DFT results

DFT-LDA predicts that Na4H4TeS3 (Cm) has a direction-averaged hole mass m_h (harmonic mean) of 0.957 mₑ.
r2SCAN meta-GGA gives PdAuNiSn (P3m1) a crystallographic density D_x of 11.03 g/cm^3, a ⟨d_NN⟩ of 2.520 Å, a lattice parameter a of 4.022 Å, a unit-cell edge length c of 5.165 Å and a ⟨d⟩ from the Pd site to its 6 NNs of 2.662 Å.
DFT (PBEsol) predicts that NbRuIrCo (Pmmm) (-0.8% biaxial strain in the (001) plane) has a lowest q = 0 optical phonon frequency ν_opt (minus sign if imaginary) of 148.8 cm^-1.
DFT (PBEsol) predicts that SrSnF6 (Fm-3m) (remark: without LO-TO splitting) has a highest-frequency Γ mode without LO–TO splitting of 601 cm^-1.
DFT (PBEsol) predicts that Pd4Ag (R-3m) has an average volume per atom of 14.9 Å3/atom.
r2SCAN meta-GGA predicts that MnRuRhGe (F-43m) has an average volume per atom of 13.6 Å3/atom.
SCAN+rVV10 gives AlNbO4 (I-4m2) (started as Imm2) a calculated minimum direct band gap of 2.253 eV.
DFT (PBEsol) predicts that TiCrNiAl (F-43m) (+2.4% uniaxial strain along [001], other dimensions held) has a DOS near E_F (about ±0.2 eV) of 1.509 states/eV per atom, a ⟨v_F⟩ of 1.226 10⁵ m/s, a spin polarisation near the Fermi level of -74.74 %, a largest local magnetic moment (spin contribution) of 1.103 Bohr magnetons, a strain energy of 4.277 meV per atom and a uniaxial tensile stress (negative in compression) of 4.169 GPa.
EAM (force field) gives Ta3WCo2 (Fmm2) (remark: without LO-TO splitting) a highest-frequency Γ mode without LO–TO splitting of 315 cm^-1.
HSE06 hybrid DFT gives Rh3Sn (Pm-3m) (on the lattice of Ni3Sn) a DOS near E_F (about ±0.2 eV) of 0.426 states/eV per atom and a ⟨v_F⟩ of 6.596 10⁵ m/s.
evGW0@r²SCAN predicts that KLaSn2O6 (Imm2) has a calculated minimum direct band gap of 3.992 eV.
r²SCAN+D3(BJ)-ATM predicts that Na2Li2BaP2 (R-3m) (remark: without LO-TO splitting) has a highest-frequency Γ mode without LO–TO splitting of 363 cm^-1.